Simulation summary

reconstructed bare monoclinic HfO2(001) with O then replaced by S at 0.9 per nm², recoil ejection of S from the surface, kick along the outward normal to the S atom, which has 3 S-Hf bonds to the surface and is outermost, 1.06 nm² cell at 0 K, one trajectory after a recoil of 8.566 eV | r2SCAN molecular dynamics | instantaneous restoring force experienced by S at time 7.62 fs: 2.71 eV/Å | instantaneous restoring force experienced by S at time 15.91 fs: 3.88 eV/Å | instantaneous restoring force experienced by S at time 23.9 fs: 3.83 eV/Å | instantaneous restoring force experienced by S at time 35.81 fs: 2.88 eV/Å | instantaneous restoring force experienced by S at time 51.76 fs: 1.05 eV/Å | instantaneous restoring force experienced by S at time 69.76 fs: 0.74 eV/Å
monoclinic ZrO2 (space group P2_1/c), complex formed by Mg at the Zr position and Nb at the Zr position, charge -1, atom: O with 1 Nb at 1.85 Å, 1 Mg at 2.11 Å and 1 Zr at 2.22 Å, 1.9 Å from the defect | HSE06 ΔSCF on r2SCAN geometries (remark: such values missed their lab check) | O 1s core-level shift relative to the same site in the perfect crystal: 0.19 eV | ΔE_B(O 1s) relative to the perfect-crystal O site average: -0.06 eV
amorphous InGaZnO_x (In/Ga/Zn molar ratio 3/2/1), O atom (bonded to 1 In and 2 Ga; to 2 In and 2 Ga without the defect; 1.54 Å from the defect) at an O vacancy (charge +2; the missing O was bonded to 1 In and 2 Ga; nearest metals Ga at 1.9 Å, Ga at 2.1 Å, In at 2.1 Å, In at 3.3 Å and Ga at 3.5 Å) | r²SCAN (remark: such values missed their lab check; a learned potential made the glass; includes a lasting rearrangement of the glass) | ¹⁷O NMR quadrupolar coupling parameter C_Q: 4.80 MHz | quadrupolar asymmetry parameter η_Q: 0.78
bare Rh(111) surface, surface Rh atom (bonded to 9 Rh, and to C of the adsorbate; 0.1 Å above the adsorbate-free surface's top heavy atom; one of 5 alike) beside intact adsorbed dicobalt hexacarbonyl tert-butylacetylene, coverage 1.01 per nm² | r2SCAN+rVV10 (remark: partly dissociated, with a bond stretched by over 18%; at best metastable, as a reacted form is lower) | lower end of the Rh–Rh bond-length range: 2.64 Å | longest Rh–Rh bond: 2.78 Å | r(Rh_surf–C_ads): 1.95 Å
Sn_Si near the Si4O5N2/Si(001) interface, 1.2 Å into the amorphous Si4O5N2 from interface 2, at a site bonded to 1 N + 3 O | HSE (remark: one site in one model; a metastable level; includes a wider rearrangement of the stack; this method missed its lab check) | thermodynamic transition level ε(-1/-2) relative to the Si valence band maximum: 0.71 eV | CTL (-1/-2) depth below the Si CBM: 0.42 eV | Fermi level above the amorphous Si4O5N2 VBM at which charge states -1 and -2 have equal formation energy: 2.96 eV | thermodynamic transition level (-1/-2), energy below the conduction band minimum of amorphous Si4O5N2: 3.04 eV
a free-standing (001) film of 6 cation layers cut from antipolar orthorhombic (Pbca) ZrO2, indexed on a 10.1 × 5.3 × 5.1 Å cell, bare, doped with 1 Sr for Zr and 1 O vacancy per 53 Å² cell, dopants in the outermost cation layer | r2SCAN+rVV10 (remark: this method missed its lab check; the doped film is only metastable with the dopants in the middle; includes a rearrangement of a face with the dopants in the middle) | Sr segregation energy relative to the central layer of the film, negative for favorable segregation: -2.166 eV per Sr
Si-C bond scission of Si(OH)3-CF3 by water in aqueous solution (cluster model of an as-made or plasma-exposed low-k film), 3 further explicit waters, in pure water, associative path | PBE0-D3(BJ)/SMD//B3LYP-D4 (remark: this method missed its lab check; the change with temperature is unreliable) | log10 of the per-bond transition state theory rate in s⁻¹ at 80 °C in pure H2O: -3.1 | log10 of the per-bond transition state theory rate in s⁻¹ at 160 °C in pure H2O: -1.9
the transition state of the gas-phase abstraction Al(CH3)3 + O → Al(CH2)(CH3)2 + OH, triplet path | ωB97X-D3(BJ) | imaginary frequency ν‡ (absolute value): 1562 cm⁻¹ | internuclear distance R(Al–O) of the additional bond between the two reactant fragments: 1.78 Å | Mayer bond index of the additional Al–O bond joining the two reactants: 0.97 | internuclear distance R(C–O) of the additional bond between the two reactant fragments: 2.38 Å | Mayer bond index of the additional C–O bond joining the two reactants: 0.13 | Hirshfeld partial charge summed over the first reactant's atoms: 0.34 e
MgZn7Se8 (space group F-43m), interstitial Cl, an ordered alloy | r²SCAN | minimum Cl–Zn interatomic distance in charge state +1: 2.40 Å | minimum Cl–Mg interatomic distance in charge state -1: 2.36 Å
amorphous InGaZnO_x (In/Ga/Zn molar ratio 5/1/6), O atom (bonded to 2 In and 2 Zn; 2.47 Å from the defect) at an O vacancy with one H 2.0 Å away (charge -1; as H on metal; the missing O was bonded to 1 In, 1 Ga and 1 Zn; the metals nearest to the vacant site are Zn at 1.6 Å, Ga at 1.7 Å, In at 2.3 Å, Zn at 3.4 Å and In at 3.4 Å) | HSE06 on r2SCAN geometries (remark: such values missed their lab check; a learned potential made the glass; it may ionize in a larger cell; metals trap two of the electrons, and in HSE06 such forms are almost never as stable as charge +1) | ¹⁷O NMR quadrupolar coupling parameter C_Q: 4.28 MHz
a-InGaZnO4 surface at a coverage of 6.9 OH/nm², band of the O-H stretch of hydrogen-bonded OH bonded to Ga and In (one mode per cell) at the reacting site after the step O-H* + O-SiH2(NEt2)* → (O)2SiH2* + HNEt2 (earlier: SiH2(NEt2)2 binds at O-H and loses NEt2 as HNEt2), 1.2 nm² cell | rev-vdW-DF2 (remark: not checked against measurements; one small patch, and a learned potential made the glass; the product may have lower forms) | infrared intensity I_⊥ (per cell, field perpendicular to the surface plane): 9.1 km/mol
polar orthorhombic (Pca21) ZrO2 with Ga on 6.25% of the cation sites and compensating vacancies on 1.56% of the O sites, (001) film at 0% biaxial strain, one quasi-random Zr30Ga2O63 cell, lowest unconstrained path found for polarization reversal in 32 formula units | GGA-PBEsol (remark: not checked against measurements) | polarization switching barrier: 22.7 meV per formula unit
non-crystalline Ga2O3, Ga atom (bonded to 5 O; to 4 O without the defect; 3.50 Å from the defect) at an O vacancy holding one H (charge +1; as H on metal; the missing O was bonded to 3 Ga; nearest metals Ga at 1.7 Å, Ga at 1.9 Å, Ga at 2.3 Å, Ga at 3.0 Å and Ga at 3.7 Å) | LAK on r2SCAN geometries (remark: such values missed their lab check; a learned potential made the glass) | ⁷¹Ga NMR quadrupolar coupling parameter C_Q: -20.8 MHz
H monomer on the bare WC(0001) surface with W termination | RPBE (remark: not checked against measurements) | adatom adsorption energy, E_ads = E(slab+atom) − E(slab) − E(atom): -3.178 eV
aqueous Sn-O scission with H3PO4 as the etching species (Sn(OH)3-OSn(OH)3 cluster for SnO2), 1 further explicit water, etchant at 1 mol/L, a path on which the metal first binds the new group | ωB97M-V/SMD//B3LYP-D4 (remark: this method missed its lab check; includes the metal's uptake of water; the metal may hold too few waters; forms with a further bridge, which can be much lower, were left out) | electronic complexation energy (reactant complex minus separated reactants): -103.5 kJ mol⁻¹ | electronic energy of the first transition state (Sn-O bond formation) relative to the separated reactants: -102.7 kJ mol⁻¹ | ΔE_elec of Int1 (incoming non-aqua ligand coordinated to the metal, bond not yet cleaved) relative to infinitely separated reactants: -158.5 kJ mol⁻¹ | ΔE_elec of the H-transfer transition state TS2 vs. separated reactants: -126.7 kJ mol⁻¹ | ΔE_elec (separated reactants → Int2, bond intact, new metal-bound group other than H2O): -149.2 kJ mol⁻¹ | relative electronic energy of TS3 (Sn-O scission, separated reactants set to zero): -111.7 kJ mol⁻¹
gaseous Fe(CO)3(thf)⁺, quartet, cation of: tricarbonyl(tetrahydrofuran)iron | r2SCAN-D4//ωB97X-D3(BJ) (remark: a ground state's spin is unsure) | ΔE_el(quartet → doublet): -0.18 eV